DFT results

| Compound | Space group | Theory | net magnetic moment μ [Bohr magnetons per atom] |
|---|---|---|---|
| Bi2RuAlO6 | P4/mmm | PBE | 0.10 |